Compound & Symmetry & Method & Result \\
\hline
BiLaRa$_{2}$O$_{6}$ & R$\bar{3}$ & DFT (PBEsol) & energy of formation -2.39 eV per atom \\
Y$_{5}$O$_{4}$F$_{7}$ & Aem2 & r2SCAN0 & calculated band gap 7.65 eV \\